{"formula": "α-Al₂O₃", "case": "Zn_Al–Vac_Al pair, in its lowest form at each charge", "xc": "DFT-r2SCAN", "remark": "the pair may not be bound; its two charges lie on unlike sites or axes; not checked against measurements", "transition level above valence band (-2/-3) [eV]": 1.34, "pressure coefficient of the transition level's height above the valence band (-2/-3) [meV/GPa]": 15, "pressure coefficient of the transition level's depth below the conduction band (-2/-3) [meV/GPa]": 35}
{"formula": "ordered In₀.₂₅Al₀.₇₅As", "sg": "#215", "case": "Zn_In defect, an ordered alloy", "xc": "r²SCAN with HSE06 band edges + a hydrogenic model with r²SCAN's band mass", "remark": "this method missed its lab check", "transition level above valence band (0/-1) [eV]": 0.09, "transition level below conduction band (0/-1) [eV]": 2.06}
{"formula": "C", "sg": "#227", "case": "Au_C defect, net spin 2 μB at charge -1 and 1 μB at charge -2", "xc": "DD-r²SCAN", "transition level above valence band (-1/-2) [eV]": 4.80, "transition level below conduction band (-1/-2) [eV]": 0.79}
{"formula": "cristobalite-like GeSe₂", "sg": "#122", "case": "Nᵢ defect", "xc": "DD-RSH-CAM", "remark": "a lower state may be missing; this method missed its lab check", "transition level above valence band (+1/0) [eV]": 1.07, "transition level below conduction band (+1/0) [eV]": 1.78, "transition level above valence band (0/-1) [eV]": 1.65, "transition level below conduction band (0/-1) [eV]": 1.20}
{"formula": "orthorhombic Sb2Se3", "sg": "Pnma", "case": "N on Se's site, on the 4c site with 3 Sb neighbours at a mean 2.87 Å", "xc": "DFT-HSE06", "remark": "not checked against measurements", "transition level above valence band (+1/-1) [eV]": 0.40, "transition level below conduction band (+1/-1) [eV]": 1.04}
{"formula": "zircon-type ZrSiO₄", "case": "N_O defect, net spin 2 μB at charge +3 and 1 μB at charge +2, in a metastable form at charge +2", "xc": "DFT-HSE06", "remark": "one charge is never the lowest (negative U); the same atoms are lower as another defect", "transition level above valence band (+3/+2) [eV]": 1.69, "transition level below conduction band (+3/+2) [eV]": 4.77}
{"formula": "α-As₂Se₃", "case": "Coᵢ defect", "xc": "r²SCAN+rVV10 with HSE06 band edges", "remark": "a lower state may be missing; less sure for a partly filled d or f shell; a charge may not be stable", "transition level above valence band (+1/0) [eV]": 1.31, "transition level below conduction band (+1/0) [eV]": 0.68, "transition level above valence band (0/-1) [eV]": 1.36, "transition level below conduction band (0/-1) [eV]": 0.64, "transition level above valence band (-1/-2) [eV]": 1.94, "transition level below conduction band (-1/-2) [eV]": 0.06}
{"formula": "ordered AlSb₀.₇₅As₀.₂₅", "sg": "#215", "case": "Au_Al defect, an ordered alloy", "xc": "G0W0 from r²SCAN + r²SCAN+rVV10 relaxation energies", "remark": "spin-orbit coupling matters here, and is left out; less sure for a partly filled d or f shell; not converged with the cell's size; not checked against measurements", "transition level above valence band (-1/-2) [eV]": 1.03}
{"formula": "rhombohedral LaAlO₃", "sg": "#167", "case": "Coᵢ defect", "xc": "r²SCAN with HSE06 band edges", "remark": "a lower state may be missing; less sure for a partly filled d or f shell; r2SCAN misplaces the host's 4f levels; the host's gap may be too narrow", "transition level above valence band (+3/+2) [eV]": 1.06, "transition level below conduction band (+3/+2) [eV]": 4.26, "transition level above valence band (+2/+1) [eV]": 2.02, "transition level below conduction band (+2/+1) [eV]": 3.30, "transition level above valence band (+1/0) [eV]": 4.11, "transition level below conduction band (+1/0) [eV]": 1.21}
{"formula": "hexagonal La₂O₃", "sg": "#164", "case": "Y_La–Oᵢ pair, in its lowest form at each charge", "xc": "DFT-r2SCAN", "remark": "not checked against measurements", "transition level above valence band (0/-2) [eV]": 1.55, "pressure coefficient of the transition level's height above the valence band (0/-2) [meV/GPa]": 31, "pressure coefficient of the transition level's depth below the conduction band (0/-2) [meV/GPa]": -29}
{"formula": "monoclinic ZrO₂", "sg": "#14", "case": "Pd_Zr defect, net spin 2 μB at charge +2 and 1 μB at charge +1, in a metastable form at charge +1", "xc": "DFT-r2SCAN", "remark": "the same atoms are lower as another defect; one charge would lose its carrier to a band; the host itself traps this carrier about as well; this method missed its lab check", "transition level above valence band (+2/+1) [eV]": -0.18, "transition level below conduction band (+2/+1) [eV]": 4.33}
{"formula": "cassiterite (SnO₂)", "case": "S_O defect, net spin 0 μB at charge +2 and 1 μB at charge +1, in a metastable form at charge +2", "xc": "HISS", "remark": "one charge is never the lowest (negative U); this method missed its lab check", "transition level above valence band (+2/+1) [eV]": 1.77, "transition level below conduction band (+2/+1) [eV]": 2.28}
{"formula": "Si-I", "case": "N_Si–Sn_Si pair, net spin 1 μB at charge 0 and 0 μB at charge -1", "xc": "DFT-r2SCAN", "remark": "this method missed its lab check", "transition level above valence band (0/-1) [eV]": 0.72, "transition level below conduction band (0/-1) [eV]": 0.05}
{"formula": "periclase (MgO)", "case": "Li_Mg defect, net spin 1 μB at charge 0 and 0 μB at charge -1", "xc": "DFT-HSE06", "transition level above valence band (0/-1) [eV]": 0.38, "transition level below conduction band (0/-1) [eV]": 6.16, "experiment": "MgO (Fm-3m): defect level above the valence band 0.69 eV (single crystal, for Li, acceptor, Li on Mg site, thermal activation energy, thermally stimulated depolarisation)"}
{"formula": "monoclinic HfO2", "sg": "P21/c", "case": "interstitial Fe, net spin 2 μB at charge 0 and 1 μB at charge -1", "xc": "DFT-r2SCAN", "remark": "this method missed its lab check", "transition level above valence band (0/-1) [eV]": 3.97, "transition level below conduction band (0/-1) [eV]": 0.61}
{"formula": "single interstitial Mn atom in a-Si₂N₂O", "case": "mean over cells' lowest sites", "xc": "PBEsol on r²SCAN geometries", "remark": "not checked against measurements; a learned potential made the glass; the guest binds to a flaw of the glass in some cells", "transition level above valence band (+2/+1) [eV]": 0.90}
{"formula": "zinc blende CdS", "sg": "#216", "case": "Rh_Cd defect", "xc": "DD-RSH-CAM", "remark": "less sure for a partly filled d or f shell; a charge may not be stable", "transition level above valence band (+2/+1) [eV]": 0.16, "transition level below conduction band (+2/+1) [eV]": 2.52}
{"formula": "ordered Mg₀.₁₂₅Zn₀.₈₇₅Se", "sg": "#216", "case": "P_Se defect, an ordered alloy, on the 16e site with 3 Zn + 1 Mg neighbours at a mean 2.47 Å", "xc": "DD-RSH-CAM", "remark": "a lower state may be missing; this method missed its lab check", "transition level above valence band (+1/0) [eV]": 0.51, "transition level below conduction band (+1/0) [eV]": 2.69, "transition level above valence band (0/-1) [eV]": 1.02, "transition level below conduction band (0/-1) [eV]": 2.18}
{"formula": "CuAu-I ordered In₀.₅Ga₀.₅As", "sg": "#115", "case": "Ag_Ga defect, net spin 1 μB at charge -1 and 0 μB at charge -2", "xc": "HISS", "remark": "this method missed its lab check", "transition level above valence band (-1/-2) [eV]": 0.55, "transition level below conduction band (-1/-2) [eV]": 0.40}
{"formula": "zinc-blende GaAs", "sg": "F-43m", "case": "Ga on As's site next to interstitial H, in its lowest form at each charge", "xc": "DD-r²SCAN", "transition level above valence band (0/-1) [eV]": 0.45, "pressure coefficient of the transition level's height above the valence band (0/-1) [meV/GPa]": -3, "pressure coefficient of the transition level's depth below the conduction band (0/-1) [meV/GPa]": 116}
{"formula": "wurtzite GaN", "sg": "#186", "case": "B_Ga–Li_Ga pair, net spin 1 μB at charge -1 and 0 μB at charge -2", "xc": "DFT-HSE06", "transition level above valence band (-1/-2) [eV]": 1.39, "transition level below conduction band (-1/-2) [eV]": 1.82}
{"formula": "zinc-blende ZnS", "sg": "F-43m", "case": "Pb on Zn's site, in its lowest form at each charge", "xc": "DFT-HSE06", "remark": "not checked against measurements", "transition level above valence band (+1/0) [eV]": 1.12, "pressure coefficient of the transition level's height above the valence band (+1/0) [meV/GPa]": 13, "pressure coefficient of the transition level's depth below the conduction band (+1/0) [meV/GPa]": 50}
{"formula": "tetragonal BaTiO3", "sg": "P4mm", "case": "interstitial Ar", "xc": "r²SCAN with HSE06 band edges", "remark": "the perfect host is probably unstable at 0 K; a lower state may be missing; the carriers may be the host's own; the host's gap is unsure; the carriers probably lie mostly on the host's atoms; the guest may have taken a host atom's site", "transition level above valence band (+2/0) [eV]": 2.24, "transition level below conduction band (+2/0) [eV]": 1.07}
{"formula": "ordered Sc₀.₁₂₅Al₀.₈₇₅N", "sg": "#8", "case": "Bi_Sc defect, an ordered alloy", "xc": "DD-RSH-CAM", "remark": "spin-orbit coupling matters here, and is left out; a charge may not be stable", "transition level above valence band (0/-1) [eV]": 5.41, "transition level below conduction band (0/-1) [eV]": 0.60, "transition level above valence band (-1/-2) [eV]": 5.62, "transition level below conduction band (-1/-2) [eV]": 0.39}